Calculated properties

Task: estimate the r2SCANh result for Cd4ZnSeTe4 (R3m, No. 160).
Answer: computed band gap 1.4 eV

Q: What does HSE06 give for Ta4Fe2NiPtSn4 (I-4)?
A: The bulk modulus is 183 GPa.

Q: What does rev-vdW-DF2 give for Os3O6Br5Cl (Fmm2, No. 42) (uniaxial [100] strain of +2%, laterally clamped)?
A: The density of states within about 0.4 eV of the Fermi level is 0.706 states/eV per atom, the energy relative to the unstrained cell is 5.319 meV/atom and the uniaxial stress, positive in tension is 4.213 GPa.

Q: What does PBEsol give for Y3FeIn5 (P-62m) (remark: not the ground state; without LO-TO splitting)?
A: The top optical phonon is 183 cm-1.

Task: estimate the MACE-MPA-0 (machine-learned potential) result for BaZnGe2O6 (R-3) (on the lattice of SrZnGe2O6).
Answer: elastic constant C44 26.07 GPa, Poisson's ratio (Hill average) 0.358, longitudinal speed of sound in a polycrystal 6.149 km/s, transverse speed of sound in a polycrystal 2.890 km/s and elastic Debye temperature 404.9 K

Q: What does PET-OMat-S (machine-learned potential) give for MgZrZn (P4/nmm, No. 129) (in the MgZrAg lattice)?
A: The elastic constant C44 is 44.79 GPa, the Poisson's ratio (Hill average) is 0.277, the longitudinal speed of sound in a polycrystal is 4.162 km/s, the transverse speed of sound in a polycrystal is 2.311 km/s and the elastic Debye temperature is 278.8 K.

Task: estimate the PBEsol result for Mg8SSe7 (P3m1) (-4.5% biaxial strain in the (0001) plane).
Answer: computed smallest direct gap 2.430 eV

Q: What does PBEsol give for MnPtCo3Ni3 (Amm2, No. 38) ((010) plane strained biaxially by +1%)?
A: The lattice constant a is 3.623 Å, the lattice constant b is 6.931 Å, the lattice constant c is 7.275 Å, the density is 10.96 g/cm³, the mean distance to the nearest neighbour is 2.479 Å and the shortest distance from Mn to its first shell of neighbours is 2.477 Å.